Computed values

tetragonal LaSbO$_4$(001) surface (I4$_1$/a), 5.8-Å-thick slab
functional: HSE06
average nearest-neighbor distance: 1.972 angstrom
extent of the slab's atomic coordinates along the surface normal: 4.761 angstrom
closest atom–atom distance: 1.875 angstrom

orthorhombic AgIn$_2$SbTe$_2$(010) surface (Cmc2$_1$), 11.8-Å-thick slab
functional: HSE06
average nearest-neighbor distance: 2.767 angstrom
extent of the slab's atomic coordinates along the surface normal: 10.06 angstrom
closest atom–atom distance: 2.706 angstrom

tetragonal LaRuNiAs$_2$(100) surface (P4/nmm), 6.4-Å-thick slab
functional: r²SCAN
average nearest-neighbor distance: 2.517 angstrom
extent of the slab's atomic coordinates along the surface normal: 4.721 angstrom
closest atom–atom distance: 2.270 angstrom

tetragonal Zr$_4$NbPd$_3$(110) surface (P4/mmm), 12.0-Å-thick slab
functional: r²SCAN
average nearest-neighbor distance: 2.788 angstrom
extent of the slab's atomic coordinates along the surface normal: 9.999 angstrom
closest atom–atom distance: 2.706 angstrom

Cs2Ga2As2O (C2/m), (110) surface, 7.6 Å film
functional: HSE06
average nearest-neighbor distance: 2.383 angstrom
extent of the slab's atomic coordinates along the surface normal: 7.564 angstrom
closest atom–atom distance: 1.815 angstrom

monoclinic CdSbO$_2$Cl(010) surface (P2$_1$/m), 10.0-Å-thick slab
functional: r²SCAN
average nearest-neighbor distance: 2.146 angstrom
extent of the slab's atomic coordinates along the surface normal: 8.383 angstrom
closest atom–atom distance: 1.971 angstrom

PtAg3 (Pm-3m), (311) surface, 3.6 Å film
functional: r²SCAN
average nearest-neighbor distance: 2.724 angstrom
extent of the slab's atomic coordinates along the surface normal: 2.625 angstrom
closest atom–atom distance: 2.703 angstrom

monoclinic AgVF$_6$(100) surface (C2/m), 7.8-Å-thick slab
functional: PBEsol
average nearest-neighbor distance: 1.851 angstrom
extent of the slab's atomic coordinates along the surface normal: 7.619 angstrom
closest atom–atom distance: 1.736 angstrom

IrSn4 (P4/nbm), (100) surface, 9.5 Å film
functional: PBEsol
average nearest-neighbor distance: 2.642 angstrom
extent of the slab's atomic coordinates along the surface normal: 8.831 angstrom
closest atom–atom distance: 2.589 angstrom

tetragonal Pt$_4$Zn$_3$Ga(100) surface (I4/mmm), 6.0-Å-thick slab
functional: r²SCAN
average nearest-neighbor distance: 2.598 angstrom
extent of the slab's atomic coordinates along the surface normal: 4.645 angstrom
closest atom–atom distance: 2.515 angstrom

MgCd3S2Te2 (Cm), (010) surface, 4.3 Å film
functional: HSE06
average nearest-neighbor distance: 2.507 angstrom
extent of the slab's atomic coordinates along the surface normal: 3.472 angstrom
closest atom–atom distance: 2.364 angstrom

rhombohedral Na$_4$AgI$_5$(11-20) surface (R-3m), 8.9-Å-thick slab
functional: HSE06
average nearest-neighbor distance: 3.024 angstrom
extent of the slab's atomic coordinates along the surface normal: 7.385 angstrom
closest atom–atom distance: 2.822 angstrom

triclinic MgGeF$_4$ (P1), freestanding sheet, 2-layer stack
functional: rVV10
average nearest-neighbor distance: 1.930 angstrom
thickness d from the bottommost to the topmost atom: 11.07 angstrom
mean interlayer distance: 6.243 angstrom

tetragonal Hf$_2$TiGa$_2$(100) surface (P4/mbm), 6.9-Å-thick slab
functional: r²SCAN
average nearest-neighbor distance: 2.672 angstrom
extent of the slab's atomic coordinates along the surface normal: 5.492 angstrom
closest atom–atom distance: 2.593 angstrom

orthorhombic CaPtAs(110) surface (Pmc2$_1$), 3.9-Å-thick slab
functional: r²SCAN
average nearest-neighbor distance: 2.559 angstrom
extent of the slab's atomic coordinates along the surface normal: 3.621 angstrom
closest atom–atom distance: 2.415 angstrom

rhombohedral Sn$_2$Se$_3$ (R-3m), freestanding sheet, 2-layer stack
functional: r²SCAN+D3(BJ)
average nearest-neighbor distance: 2.770 angstrom
thickness d from the bottommost to the topmost atom: 16.09 angstrom
mean interlayer distance: 9.458 angstrom

MnGaAl2 (I4/mmm), (100) surface, 5.6 Å film
functional: r²SCAN
average nearest-neighbor distance: 2.707 angstrom
extent of the slab's atomic coordinates along the surface normal: 4.094 angstrom
closest atom–atom distance: 2.686 angstrom

RbPbTlBr6 (P312), (11-20) surface, 11.3 Å film
functional: r²SCAN
average nearest-neighbor distance: 2.806 angstrom
extent of the slab's atomic coordinates along the surface normal: 11.18 angstrom
closest atom–atom distance: 2.566 angstrom

tetragonal La$_4$PdZn(101) surface (P4/mcc), 4.7-Å-thick slab
functional: PBEsol
average nearest-neighbor distance: 2.908 angstrom
extent of the slab's atomic coordinates along the surface normal: 3.130 angstrom
closest atom–atom distance: 2.767 angstrom

orthorhombic HfRhAl(001) surface (Pnma), 11.2-Å-thick slab
functional: r²SCAN
average nearest-neighbor distance: 2.527 angstrom
extent of the slab's atomic coordinates along the surface normal: 9.706 angstrom
closest atom–atom distance: 2.478 angstrom

Fe5NiAl6 (Cmmm), (010) surface, 12.1 Å film
functional: PBEsol
average nearest-neighbor distance: 2.436 angstrom
extent of the slab's atomic coordinates along the surface normal: 10.52 angstrom
closest atom–atom distance: 2.402 angstrom

tetragonal Sr$_3$BeN$_2$O(110) surface (P4/mmm), 10.6-Å-thick slab
functional: HSE06
average nearest-neighbor distance: 2.063 angstrom
extent of the slab's atomic coordinates along the surface normal: 8.173 angstrom
closest atom–atom distance: 1.536 angstrom

Pd2AuTe6 (P-31m), (10-10) surface, 12.3 Å film
functional: r²SCAN
average nearest-neighbor distance: 2.647 angstrom
extent of the slab's atomic coordinates along the surface normal: 10.22 angstrom
closest atom–atom distance: 2.608 angstrom

rhombohedral NdTlSe$_2$(11-20) surface (R-3m), 4.2-Å-thick slab
functional: PBEsol
remark: not the ground state
average nearest-neighbor distance: 2.841 angstrom
extent of the slab's atomic coordinates along the surface normal: 2.114 angstrom
closest atom–atom distance: 2.776 angstrom

monoclinic Cu$_4$Al(001) surface (P2$_1$/m), 12.7-Å-thick slab
functional: r²SCAN
average nearest-neighbor distance: 2.497 angstrom
extent of the slab's atomic coordinates along the surface normal: 11.36 angstrom
closest atom–atom distance: 2.457 angstrom

monoclinic NbVO$_5$(010) surface (P2$_1$/m), 9.2-Å-thick slab
functional: HSE06
average nearest-neighbor distance: 1.737 angstrom
extent of the slab's atomic coordinates along the surface normal: 8.381 angstrom
closest atom–atom distance: 1.554 angstrom

monoclinic CaMn$_2$Bi$_2$(010) surface (P2$_1$/m), 6.1-Å-thick slab
functional: PBEsol
remark: not the ground state
average nearest-neighbor distance: 2.738 angstrom
extent of the slab's atomic coordinates along the surface normal: 4.591 angstrom
closest atom–atom distance: 2.593 angstrom

tetragonal BaAl$_2$S$_4$(100) surface (I422), 15.3-Å-thick slab
functional: HSE06
average nearest-neighbor distance: 2.398 angstrom
extent of the slab's atomic coordinates along the surface normal: 14.13 angstrom
closest atom–atom distance: 2.249 angstrom

tetragonal TaCo$_3$(100) surface (I4/mmm), 3.6-Å-thick slab
functional: r²SCAN
average nearest-neighbor distance: 2.458 angstrom
extent of the slab's atomic coordinates along the surface normal: 2.135 angstrom
closest atom–atom distance: 2.429 angstrom

rhombohedral MgSc$_2$Hf(11-20) surface (R-3m), 11.1-Å-thick slab
functional: r²SCAN
average nearest-neighbor distance: 3.061 angstrom
extent of the slab's atomic coordinates along the surface normal: 9.637 angstrom
closest atom–atom distance: 2.959 angstrom

Ba2Se3 (Cmc21), (010) surface, 4.4 Å film
functional: PBEsol
average nearest-neighbor distance: 2.800 angstrom
extent of the slab's atomic coordinates along the surface normal: 2.441 angstrom
closest atom–atom distance: 2.401 angstrom

orthorhombic ZrSnTe$_4$(110) surface (Imma), 14.0-Å-thick slab
functional: r²SCAN
average nearest-neighbor distance: 2.842 angstrom
extent of the slab's atomic coordinates along the surface normal: 12.76 angstrom
closest atom–atom distance: 2.745 angstrom